Simulation summary

Task: estimate the DFT (r2SCAN) result for LuBO3 (P3_1).
Answer: in-plane strain for the best match to the GaN(0001) substrate without symmetry breaking 0.4 %, MCIA on GaN(0001) (mismatch ≤ 2%) 35 Å², misfit strain ε on the GaN(0001) substrate (optimal simple match with symmetry preserved) 0.4 % and epitaxial strain on GaN(0001) (best simple match) 0.4 %

Q: What does DFT (r2SCAN) give for SiO2 (P61)?
A: The epitaxial strain on 4H-SiC(0001) at the optimal symmetry-conserving lattice match is 13.8 %, the minimum matching area on 4H-SiC(0001) within 2% lattice mismatch is 131 Å², the in-plane strain for the best simple match to a 4H-SiC(0001) substrate without symmetry breaking is 13.8 % and the in-plane strain for the closest simple match to a 4H-SiC(0001) substrate is 13.8 %.